First-principles data

Al-terminated Ti₃AlC₂(0001) (312 MAX type)/V(110) interface; r2SCAN+rVV10; work of separation: 3.95 J/m²; work of adhesion (at most twice the metal's surface energy): 3.95 J/m²; contact angle: 69.4 degrees; spacing: 2.12 Å
In₀.₃₇₅Ga₀.₆₂₅As₀.₈₁₂₅Sb₀.₁₈₇₅/In₀.₁₂₅Al₀.₆₈₇₅Ga₀.₁₈₇₅As₀.₄₃₇₅Sb₀.₅₆₂₅ on a (001) InP substrate; HSE06 with spin–orbit coupling; electron barrier from the first layer into the second: 0.918 eV; hole barrier from the first layer into the second: 0.0103 eV; computed first layer's gap: 0.505 eV; computed second layer's gap: 1.43 eV
P63/mmc V2GaC(0001) on F-43m ZnS(110), fit 3; r2SCAN+rVV10; shortest distance across: 2.33 Å; interface dipole: 0.627 eV
ZnSe(100) [F4̄3m] covered by VN(100) [Fm3̄m]; r2SCAN+rVV10; shortest distance across: 2.04 Å; interface dipole: -0.684 eV
film of AlP(100) [F4̄3m] on CaGeN₂(001) [I4̄2d]; r2SCAN+rVV10 with HSE06 band edges; valence offset (film less substrate): 0.761 eV; conduction offset (film less substrate): -0.983 eV
AlZnTi₆ [Fm3̄m], partner: MgO(001), face: (0 0 1); r2SCAN+rVV10; work of adhesion to MgO(001) by r2SCAN+rVV10: 2.33 J/m²
Ru(101̄1) [P6₃/mmc] on a C(110) [Fd3̄m] substrate, lattice match 2; r2SCAN+rVV10 with HSE06 band edges (remark: this method failed a lab check: a barrier's change between two metals on one substrate); electron barrier: 4.27 eV; hole barrier: 1.03 eV
Zn2MnO3 [Pmc21]; DFT-r2SCAN; volume: 12.2 Å³/atom